Task: estimate the r²SCAN result for rock-salt BaSe(1 1 0) (d_slab = 11.6 Å).
Answer: mean distance to the nearest neighbour 3.226 Å, distance between the film's outermost nuclei 9.232 Å and shortest distance between two atoms 3.186 Å